DFT results

| Formula | Space group | System | Functional | Remark | Valence band maximum below the vacuum level [eV] | experiment |
|---|---|---|---|---|---|---|
| Al$_{2}$PAs(11$\bar{2}$0) surface | R3m | 9.9-Å-thick slab | rSCAN | - | 5.81 | - |
| Al$_{3}$In$_{2}$GaTe$_{3}$Se$_{3}$ | - | two-dimensional crystal | LDA | doubtful | 5.68 | - |
| Na$_{2}$PdC$_{2}$(11$\bar{2}$0) surface | P$\bar{3}$m1 | 4.5-Å-thick slab | PBEsol | - | 3.17 | - |
| Sc$_{3}$InN$_{4}$(100) surface | I4/mmm | 4.5-Å-thick slab | AM05 | - | 3.67 | - |
| 2H-WSSe | P63mc | sheet, 2 layers | LDA | doubtful | 4.64 | - |
| stishovite (SiO$_{2}$) | P4$_{2}$/mnm | (100) facet, 8.5-Å-thick slab | PBE+D3 | - | 8.62 | SiO2 (amorphous): ionisation energy = 9.4 eV |
| Al$_{4}$As$_{3}$Sb(11$\bar{2}$0) surface | R3m | 10.4-Å-thick slab | PBE | - | 5.03 | - |
| In$_{2}$CS(11$\bar{2}$0) surface | R3m | 7.6-Å-thick slab | PBE | - | 4.90 | - |
| HfZrS$_{4}$ | - | two-dimensional crystal | HSE06 | - | 6.98 | - |
| SnBiSbTe$_{4}$ | - | neutral vacancy on the tellurium sublattice (next to 3 Sb and 3 Sn) in a sheet, 28 atoms per supercell | HSE06@PBE | doubtful | 4.28 | - |
| zinc-blende CuCl | F-43m | (110) surface, 9.4 Å film | HSE06 | - | 6.42 | - |
| zinc blende MgSe(110) surface | F$\bar{4}$3m | 4.2-Å-thick slab | HSE06@PBE | - | 7.10 | - |
| zinc-blende InP | F-43m | (110) surface, 10.5 Å film | HSE06@PBE | - | 5.58 | ionisation energy = 5.77 eV (single crystal, (110) face, 1x1 surface) |
| ZnS(001) surface | P4$_{2}$/mnm | 15.2-Å-thick slab | PBE+D3(BJ) | - | 6.03 | ZnS (phase not stated): ionisation energy = 7.5 eV |
| NbMoS$_{4}$ | Cm | two-dimensional crystal, 1-layer | PBE+D3(BJ) | - | 5.94 | - |
| ZrO2 | P42/nmc | (100) surface, 9.1 Å film | PBEsol | - | 5.13 | - |
| zinc-blende BP | F-43m | (110) surface, 8.0 Å film | revPBE | - | 5.63 | - |
| Al2TeSe | - | sheet | PBEsol | doubtful | 5.20 | - |
| In6Se5S | Cm | sheet, 2 layers | HSE06@PBE | doubtful | 6.12 | - |
| Al2CO | P-6m2 | (11-20) surface, 8.6 Å film | rSCAN | - | 5.32 | - |
| Li$_{2}$TaNbO$_{6}$(11$\bar{2}$0) surface | R$\bar{3}$ | 10.3-Å-thick slab | PBE | - | 6.98 | - |
| InGaNAs(11$\bar{2}$0) surface | P3m1 | 3.7-Å-thick slab | optB86b-vdW | - | 5.44 | - |
| antifluorite Mg$_{2}$Sn(111) surface | - | 11.7-Å-thick slab | PBEsol | - | 3.43 | - |
| InGaSe$_{2}$ | P$\bar{3}$m1 | two-dimensional crystal, 1-layer | PBE+D3(BJ) | doubtful | 5.84 | - |
| In$_{2}$GaP$_{3}$(11$\bar{2}$0) surface | P3m1 | 4.1-Å-thick slab | PBEsol | - | 5.48 | - |
| MgP$_{2}$SnS$_{6}$ | C2 | two-dimensional crystal, 1-layer | r2SCAN+rVV10 | - | 5.84 | - |
| AgP$_{2}$BiSe$_{6}$ | R$\bar{3}$ | two-dimensional crystal, 2L | r2SCAN+D3(BJ) | - | 5.73 | - |
| In2GaAs3 | P3m1 | (11-20) surface, 8.4 Å film | PBE+D3 | - | 4.88 | - |
| CaCN$_{2}$(11$\bar{2}$0) surface | R$\bar{3}$m | 7.4-Å-thick slab | PBE | - | 4.66 | - |
| WMoSeTe3 | C2/m | sheet, 2 layers | PW91 | - | 4.52 | - |
| Ca$_{2}$PbF$_{6}$(10$\bar{1}$0) surface | P$\bar{3}$m1 | 3.5-Å-thick slab | RPBE | - | 7.15 | - |
| Al$_{2}$Si$_{2}$O$_{7}$ | - | slab cut parallel to the (001) plane, thickness ≈ 9 Å, indices referred to the ordered cell | LDA | - | 7.26 | - |